First-principles data

[r2SCAN] hexagonal SiC [P6_3mc, no. 186], Fe_Si at the Si core of the basal-plane 90° Shockley partial dislocation, 4H polytype, Burgers vector 1/3⟨1-100⟩, line along ⟨11-20⟩, glide plane (0001), core structure: glide set, with the double-period reconstruction, one defect per 12.3 Å of line (remark: not checked against measurements): transition level above the bulk valence band (+1/0, at the core) = 0.76 eV, transition level above the bulk valence band (0/-1, at the core) = 1.57 eV, transition level above the bulk valence band (+1/0, in the bulk) = 0.52 eV, transition level above the bulk valence band (0/-1, in the bulk) = 0.84 eV
[LAK on r2SCAN geometries] amorphous In-Zn oxide (In:Zn = 5:1), In atom (neighbours O at 2.02, 2.05, 2.10 and 2.13 Å; H at 2.25 Å; nearest metal Zn at 2.97 Å; 2.25 Å from the defect) at an O vacancy with one H 2.5 Å away (charge 0; as H on metal; the missing O was bonded to 3 In and 1 Zn; the metals nearest to the vacant site are In at 2.0 Å, In at 2.4 Å, In at 2.5 Å, In at 2.5 Å and Zn at 3.7 Å) (remark: not checked against measurements; a learned potential made the glass; it may ionize in a larger cell; the isotropic part lacks core polarization; this form is never the stable one in HSE06): isotropic ¹¹⁵In hyperfine coupling = 31.9 MHz, principal ¹¹⁵In hyperfine value (smallest in size) = 25.9 MHz, principal ¹¹⁵In hyperfine value (middle in size) = 26.7 MHz, principal ¹¹⁵In hyperfine value (largest in size) = 43.1 MHz
[LAK on r2SCAN geometries] amorphous Ga2O3, Ga atom (bonded to 5 O; 3.74 Å from the defect) at an O vacancy (charge +2; the missing O was bonded to 4 Ga; nearest metals Ga at 2.1 Å, Ga at 2.2 Å, Ga at 2.3 Å, Ga at 2.5 Å and Ga at 3.4 Å) (remark: such values missed their lab check; a learned potential made the glass): quadrupole coupling C_Q of ⁷¹Ga = 16.2 MHz
[r2SCAN] amorphous mixed oxide of indium, gallium and zinc in the atomic proportions 3:2:1, In atom (bonded to 4 O and 1 H; to 5 O without the defect; 1.99 Å from the defect) at interstitial H (charge -1; as H on metal; nearest metals Zn at 1.7 Å, In at 2.0 Å, Ga at 3.0 Å, In at 3.3 Å and Zn at 3.4 Å) (remark: not checked against measurements; a learned potential made the glass; usually not the lowest form at this charge; includes a lasting rearrangement of the glass; without the cell's charged background, about 0.2 eV higher per unit of positive charge; with the core hole its sign may differ): initial-state In 1s binding-energy shift (relative to its element's mean in the defect-free film) = 0.36 eV, initial-state In 1s binding-energy shift (relative to the same atom without the defect) = 0.02 eV
[r2SCAN+rVV10//rev-vdW-DF2] surface step ZrBr4* + SiI3* → ZrBr3* + SiBrI3* at the Si-terminated (021) surface of ZrSi2 (axes c < a < b) (remark: this method puts whole depositions too far uphill; an adsorbed state has a lower form, perhaps behind a barrier): reaction energy (each species adsorbed separately) = 1.04 eV
[ωB97M-V/SMD//B3LYP-D4] NH3-assisted aqueous-phase reaction Ge(OH)3-GeH3 + H2O (Ge–Ge cleavage, Ge cluster model), associative attack at 1 molar etchant, with 3 more water molecules included explicitly (remark: this method missed its lab check): electronic energy of the product complex relative to the separated reactants = -32.1 kJ/mol
[r2SCAN] monoclinic HfO2 [P2_1/c, no. 14], Lu_{Hf} defect, net charge -1 e: Bader charge of O (mean over 2 atoms 2.1 Å from the defect's centre) = -1.31 e, Bader charge of O (one atom 2.2 Å from the defect's centre, the lower in value of 2 sorts there) = -1.37 e, Bader charge of O (one atom 2.2 Å from the defect's centre, the higher in value of 2 sorts there) = -1.31 e, Bader charge of O (mean over 3 atoms 2.3 Å from the defect's centre) = -1.37 e, Bader charge of Hf (one atom 3.3 Å from the defect's centre) = 2.65 e, Bader charge of Hf (mean over 5 atoms 3.4 Å from the defect's centre) = 2.65 e
[PBE0-D4//rev-vdW-DF2] solid C14H29BN2 (SMILES C#CB(N(C(C)C)C(C)C)N(C(C)C)C(C)C), crystal type: molecular, space group: Pbca, formula units per cell: 8 (remark: the same calculation in rev-vdW-DF2 missed its lab check on differences between like compounds): static sublimation energy (no vibrations) = 83.1 kJ/mol, sublimation enthalpy at 298 K (estimated as the static energy minus 2RT) = 78.1 kJ/mol, D4 dispersion part of the static sublimation energy = 96.4 kJ/mol
[r2SCAN] orthorhombic Ta2Bi2SrO9 [Cmc2_1, no. 36], Ga_{Ta} defect: Bader charge of the Ga atom (defect charge -2) = 2.04 e
[PBEsol] Lu-doped wurtzite GaN with Lu on 33.3% of cation sites, (0001)-oriented film at +3% epitaxial strain, biaxial, one Ga32Lu16N48 special quasirandom structure, uniform switching through the hexagonal layered (h-BN-type) phase (remark: the same calculation in r2SCAN+rVV10 missed its lab check; real films switch at far lower fields): intrinsic coercive field from the path's steepest slope (forward) = 17.9 MV/cm, intrinsic coercive field from the path's steepest slope (backward) = 17.9 MV/cm
[HISS] N vacancy with added F near the interface of h-BN on monolayer MoS2, 1.8 Å into the h-BN from interface 1 (remark: one site in one model; includes a wider rearrangement of the stack; not checked against measurements): binding energy (positive if bound) relative to a free F atom (charge +1 before and after) = 4.00 eV, binding energy (positive if bound) relative to a free F atom (Fermi level at the VBM of monolayer MoS2) = 6.00 eV, binding energy (positive if bound) relative to a free F atom (Fermi level at mid-gap of monolayer MoS2) = 4.93 eV
[r2SCAN+rVV10] polar orthorhombic (Pca21) ZrO2 with Nd on 6.25% of the cation sites and compensating vacancies on 1.56% of the O sites, polar-phase (001) in-plane lattice, ε∥ = +2%, this phase in its lowest-energy epitaxial orientation, single quasirandom Zr30Nd2O63 supercell (remark: not checked against measurements): energy relative to the polar Pca21 film = -13.7 meV per formula unit
[HSE06 on r2SCAN+rVV10 geometries] monoclinic (P21/c) ZrO2 with uncompensated vacancies on 3.12% of the O sites, clamped to the polar phase's (001) plane at -2% biaxial strain, in its own lowest orientation, Zr32O62 cell (remark: not checked against measurements): highest filled level relative to the polar Pca21 film's (aligned at the anions) = 0.63 eV, lowest empty level relative to the polar Pca21 film's (aligned at the anions) = -0.15 eV
[rev-vdW-DF2] WCl5 adsorbed on bare Pd(111), coverage 0.95 per nm², intact (remark: the same calculation in r2SCAN+rVV10 missed its lab check): adsorption energy (negative if bound) = -3.14 eV
[r2SCAN on HSE06 geometries] cubic Y2O3 [Ia-3], Ge on Y's site next to a vacancy of O, charge 0, spin 1/2, on the Y site with 6 O at a mean 2.28 Å, about C1 symmetry, nucleus: O with 3 Y at 2.14 to 2.23 Å, 3.0 Å from the atom with the most spin (remark: this charge is never the stable one): quadrupole coupling eQVzz/h of ¹⁷O = -1.68 MHz, net spin on the atom (in its Voronoi cell) = 0.053 electrons
[PBEsol] layered hexagonal (held flat) AlN with Mg on 8.33% of the cation sites and Zr on 8.33% of the cation sites, clamped to the wurtzite phase's (0001) plane at -1% biaxial strain, one quasi-random Al40Mg4Zr4N48 cell (remark: not checked against measurements): lattice constant a = 3.151 Å, lattice constant c = 4.535 Å
[harmonic transition-state theory on rev-vdW-DF2] CH3OH* dissociating to CH2OH* + H* on Ru(0001) at 1.9 chd/nm², 1.59 nm² cell, chd: 1,3-cyclohexadiene (remark: this method missed its lab check on clean surfaces' barriers; any barrier to entering the layer is left out): log10 of the reaction probability per collision from the gas (300 °C, if the layer doesn't block it) = -4.6
[ωB97M-V/SMD//B3LYP-D4] Si–Ge bond cleavage in SiH2(GeH3)-GeH3 (a cluster model of SiGe) by F⁻ in aqueous solution, etchant 1 mol dm⁻³, 1 additional explicit solvent water, associative mechanism (remark: this method missed its lab check; the change with temperature is unreliable; with so few waters the barrier may be far off; ωB97M-V's barriers for Ge and SiGe are far above those from measured etch rates): Gibbs energy barrier at 80 °C (largest rise from the reactants or any minimum reached first) = 47.4 kJ/mol, log10 of the Eyring rate per bond in s⁻¹ (80 °C, 1 mol/L of etchant) = 5.9
[PBEsol on rescaled r2SCAN geometries] cubic Pb [Fm-3m, no. 225], mode I cleavage on (110), cleaved between atomic layers spaced 1.77 Å apart (remark: not checked against measurements): relaxed work of separation (both faces together, in the 1×1 cell) = 0.877 J/m², rigid work of separation (both faces together, unrelaxed) = 1.044 J/m², peak traction (in rigid separation, estimated at r2SCAN's peak opening) = 5.26 GPa
[r2SCAN] calcium interstitial in amorphous Ta3N5, defect charge +2, ensemble average over cells (remark: not checked against measurements; a learned potential made the glass; a lower path may be missing): barrier to migrate 10 Å from its lowest site = 5.11 eV
[ωB97X-D3(BJ)] vapor-phase conversion of Ni(CH2CHCH2)2 and SiCl(CH3)3 into Ni(CH2CHCH2)Cl and Si(CH2CHCH2)(CH3)3 by exchange of ligands: reaction entropy at 298 K and 1 bar = 47.5 J/(mol K), zero-point contribution to the reaction enthalpy = -1.4 kJ/mol
[ωB97X-D3(BJ)] reaction of GeH4 with (CH3)3CNH2 to form GeH3NHC(CH3)3 and H2 in the gas phase: Ge-H distance (reacting bond in the first reactant) = 1.53 Å, Ge-H Mayer bond order (reacting bond in the first reactant) = 0.96, Hirshfeld charge on the Ge in the first reactant = 0.24 e, H-N distance (reacting bond in the second reactant) = 1.02 Å, H-N Mayer bond order (reacting bond in the second reactant) = 0.99
[r2SCAN+rVV10] one Zn adatom on unpassivated Ge(100) with buckled Ge–Ge dimers in a p(2×2) arrangement: distance to the nearest Ge atom (at its lowest site) = 2.48 Å, height above the clean surface's outermost atom (at its lowest site) = 0.46 Å, Bader charge (at its lowest site) = 0.32 e, magnitude of its Hirshfeld spin moment (at its lowest site) = 0.00 μB
[ωB97M-V/SMD//B3LYP-D4] the second intermediate in the aqueous cleavage of the Si-O bond of Si(OSiH3)F2-OSiH3 (a cluster model of SiO2) by HF2⁻, 2 further explicit waters, etchant at 1 mol/L, associative path; at this point: adduct: Si-O Wiberg bond order (bond to the leaving group) = 0.51, intrinsic atomic orbital charge on the central Si = 1.94 e, intrinsic atomic orbital charge on the leaving O = -0.99 e
[CCSD(T)//ωB97X-D3(BJ)] gas-phase dissociative ionization e⁻ + YCl3(OMe2) → YCl2(OMe2) + Cl⁺ + 2 e⁻ (remark: not checked against measurements): thermochemical threshold energy at 0 K = 18.55 eV
[PBEsol] α-cristobalite SiO2(101) surface with 4.9 single silanol groups per nm², band of the torsion of OH bonded to Si (mixed with the Mo-C stretch of C bonded to Mo and O; one mode per cell) at the reacting site after the step Mo(CO)6 → Mo(CO)5* + CO, 1.6 nm² surface cell (remark: not checked against measurements; the product may have lower forms; less sure, as it couples to atoms that were held): infrared intensity (per cell, field normal to the surface) = 0.2 km/mol
[transition-state theory on rev-vdW-DF2 with r2SCAN+rVV10's prefactor] a single Re adatom on monolayer WS2 (remark: the same calculation in r2SCAN+rVV10 missed its lab check on barriers; the adatom is metastable, as it's lower once it enters or rearranges the surface; assumes that the spin changes freely along the path): rate per path of hopping in the easiest direction (25 °C) = 0.00021 s⁻¹, rate per path of hopping in the easiest direction (100 °C) = 0.58 s⁻¹, rate per path of hopping in the easiest direction (250 °C) = 5000 s⁻¹, rate per path of hopping in the easiest direction (400 °C) = 760000 s⁻¹
[ωB97M-V/C-PCM//B3LYP-D4] Ta–O bond cleavage in TaO(OH)2-OTaO(OH)2 (a cluster model of Ta2O5) by Cl⁻ in aqueous solution, 3 additional explicit H₂O, etchant at 1 mol L⁻¹, path starting with binding of the new group at the metal center (remark: this method missed its lab check; includes the metal's uptake of water; the metal may hold too few waters; forms with a further bridge, which can be much lower, were left out): Gibbs energy of the product complex relative to the separated reactants (25 °C) = -81.6 kJ/mol
[r2SCAN ΔSCF] Ga-Zn-O in the amorphous phase (Ga:Zn at. ratio 5:1), metal with a share of the trapped electrons at an O vacancy holding one H (charge -1; with two electrons trapped on metals) (remark: not checked against measurements; a learned potential made the glass; some sites include a lasting rearrangement of the glass): scatter (1σ) of the core-level Ga 2p binding-energy shift (over 52 sites where that is Ga) = 0.23 eV
[DD-RSH-CAM] tetragonal ZnMgSe2 [P-4m2, no. 115], H_{i} defect, ordered phase of the alloy: distance from the H atom to its nearest neighbour, Se (charge +1) = 1.47 Å, distance from the H atom to its nearest neighbour, Zn (charge -1) = 1.77 Å
[r2SCAN] In-Zn-O in the amorphous phase (In:Zn at. ratio 1:2), In atom (bonded to 4 O; to 6 O without the defect; 2.66 Å from the defect) at an O vacancy with two H 4.3 Å away (charge 0; as two H on metals; the missing O was bonded to 4 In; the metals nearest to the vacant site are In at 2.2 Å, In at 2.7 Å, In at 2.7 Å, In at 2.9 Å and Zn at 3.0 Å) (remark: not checked against measurements; a learned potential made the glass; includes a lasting rearrangement of the glass; with the core hole its sign may differ): initial-state In 1s binding-energy shift (relative to its element's mean in the defect-free film) = 0.35 eV, initial-state In 1s binding-energy shift (relative to the same atom without the defect) = 0.32 eV
[HSE06] hexagonal BN, H_{i} defect, spin state with total moment 1 μB for defect charge 0 and 0 μB for defect charge -1 (remark: one charge is never the lowest (negative U)): transition level above valence band (0/-1) = 2.48 eV, transition level below conduction band (0/-1) = 3.07 eV